Simulation summary

Crystal	Space group	Method	Remark	Enthalpy of formation [eV/atom]
NiAg3	Cmmm, no. 65	PBEsol	doubtful: it includes the strain energy of another functional's geometry	0.20
ReMo3SSe7	P3m1, no. 156	PBE+D3(BJ)	-	-0.57